Task: estimate the LC-ωPBE result for Bi$_{2}$Ba$_{2}$Se$_{5}$ (P-3m1, #164).
Answer: computed widest gap near the Fermi level 5.135 eV and computed gap between filled and empty levels 5.135 eV

Task: estimate the PET-OMat-S (machine-learned potential) result for Hf$_{2}$Cu$_{2}$In$_{2}$Se$_{5}$S (Pm, #6).
Answer: formation energy -0.8 eV/atom

Task: estimate the r2SCAN+rVV10 result for Si substituting for Ge (5-fold site) in LaRuGe3 (I4mm) (1 in 15).
Answer: density of states within about 0.4 eV of the Fermi level 0.368 states/eV per atom

Task: estimate the PBEsol result for a ruthenium atom occupying a germanium lattice site (Ru$_{\mathrm{Ge}}$) in A15 V$_{3}$Ge (on 1 of 8 sublattice sites).
Answer: substitution energy 0.3 eV

Q: What does r2SCAN give for the (110) Au$_{2}$RbCs surface (Amm2, #38) (film 12.1 angstroms in thickness)?
A: The surface energy is 0.2 J/m2.

Q: What does SevenNet-0+D3(BJ) (machine-learned potential) give for Sn$_{3}$Ba$_{4}$GeO$_{12}$ (P1, #1)?
A: The elastic Debye temperature is 275.4 K.

Task: estimate the PBEsol result for a neutral Sn vacancy in V6AlSn (Pm-3) (32-atom cell) (remark: doubtful: the average over energy may be far from the value at the Fermi level itself, and can even change the other way).
Answer: density of states within about 0.4 eV of the Fermi level 1.513 states/eV per atom

Task: estimate the PBEsol result for the (100) Ir$_{2}$FeW surface (I4/mmm, #139) (film 7.7 angstroms in thickness).
Answer: work function 5.0 eV